Computed values

DFT-LDA gives cubic CrIr3 (space group Pm-3m, No. 221) a net magnetic moment μ of 0.3 Bohr magnetons per atom.
LAK predicts that orthorhombic MnFeInGa (space group Pmmm, No. 47) has a net magnetic moment μ of 1.5 Bohr magnetons per atom.
HSE06 hybrid DFT gives tetragonal CoGaGe (space group P4/nmm, No. 129) a net magnetic moment μ of 0.3 Bohr magnetons per atom.
rVV10 gives trigonal ReTiMoS6 (space group P3m1, No. 156) a net magnetic moment μ of 0.1 Bohr magnetons per atom.
DFT-LDA gives trigonal Ba3Fe2PbO9 (space group P-3m1, No. 164) (remark: not the ground state) a net magnetic moment μ of 0.5 Bohr magnetons per atom.
PBEsol+SOC gives cubic NbVMn2 (space group Fm-3m, No. 225) (cell parameters taken from NbVMo2) (remark: doubtful) a net magnetic moment μ of 0.2 Bohr magnetons per atom.
r2SCAN meta-GGA gives trigonal AgScMnCl6 (space group P312, No. 149) a net magnetic moment μ of 0.6 Bohr magnetons per atom.
HSE06 hybrid DFT predicts that triclinic LaNiO4 (space group P-1, No. 2) (+2% uniaxial deformation along [001], cell otherwise fixed) has a net magnetic moment μ of 0.2 Bohr magnetons per atom.
r2SCAN meta-GGA gives trigonal NbWTiO9 (space group P3m1, No. 156) (cell parameters taken from NbWIrO9) (remark: doubtful) a net magnetic moment μ of 0.2 Bohr magnetons per atom.
optB86b-vdW+U gives Ce3CoSn (space group Pm-3m) a net magnetic moment μ of 0.4 Bohr magnetons per atom.
r²SCAN+rVV10 gives tetragonal Hf2Zr2VMoNi2 (space group I4mm, No. 107) a net magnetic moment μ of 0.3 Bohr magnetons per atom.
DFT (PBEsol) gives Mn2W (space group C2/m) a net magnetic moment μ of 0.8 Bohr magnetons per atom.